Calculated properties

Formula & System & Functional & Remark & Result \\
\hline
amorphous mixed oxide of indium, gallium and zinc in the atomic proportions 3:1:1 & In atom (bonded to 5 O and 1 H; to 6 O without the defect; 1.91 Å from the defect) at an O vacancy holding one H (charge -1; as H on metal; the missing O was bonded to 2 In and 1 Zn; nearest metals In at 1.6 Å, In at 2.1 Å, In at 2.2 Å, Zn at 2.6 Å and Zn at 3.1 Å) & LAK on r²SCAN geometries & such values missed their lab check, which had only other elements; a learned potential made the glass; it may ionize in a larger cell; metals trap two of the electrons, and in HSE06 such forms are almost never as stable as charge +1 & quadrupole coupling C_Q of ¹¹⁵In 285 MHz \\
amorphous oxide of In and Ga in the atomic ratio 3:1 & In atom (bonded to 5 O and 1 H; to 6 O without the defect; 2.25 Å from the defect) at an O vacancy holding one H (charge -1; as H on metal; the missing O was bonded to 3 In and 1 Ga; nearest metals Ga at 1.6 Å, In at 2.3 Å, In at 2.6 Å, In at 3.0 Å and In at 3.6 Å) & HSE06 on r²SCAN geometries & such values missed their lab check, which had only other elements; a learned potential made the glass; it may ionize in a larger cell; metals trap two of the electrons, and in HSE06 such forms are almost never as stable as charge +1 & quadrupole coupling C_Q of ¹¹⁵In -313 MHz \\
amorphous In-Ga-Zn oxide (In:Ga:Zn = 2:3:1) & In atom (with a share of the trapped electrons; neighbours O at 2.16, 2.17, 2.23 and 2.27 Å; nearest metal Ga at 2.75 Å; 1.75 Å from the defect) at an O vacancy (charge 0; the missing O was bonded to 2 In, 1 Ga and 1 Zn; nearest metals Ga at 1.6 Å, In at 1.7 Å, Zn at 2.1 Å, In at 2.5 Å and In at 3.5 Å) & HSE06 on r²SCAN geometries & such values missed their lab check, which had only other elements; a learned potential made the glass & quadrupole coupling C_Q of ¹¹⁵In 267 MHz; field-gradient asymmetry η 0.35 \\
amorphous mixed oxide of indium, gallium and zinc in the atomic proportions 2:1:3 & In atom (bonded to 6 O; to 5 O without the defect; 2.90 Å from the defect) at interstitial H (charge +1; as a hydroxyl; nearest metals Zn at 2.3 Å, Zn at 2.4 Å, Ga at 2.5 Å, In at 2.9 Å and In at 2.9 Å) & LAK on r²SCAN geometries & such values missed their lab check, which had only other elements; a learned potential made the glass & quadrupole coupling C_Q of ¹¹⁵In -407 MHz \\